DFT results

Formula; Case; Functional; Zero point energy (ZPE) [eV]
gaseous SnMe3(SMe); name: (methanethiolato)trimethyltin; ωB97X-D3(BJ); 4.025
gaseous InOI; name: iodooxoindium; ωB97X-D3(BJ); 0.081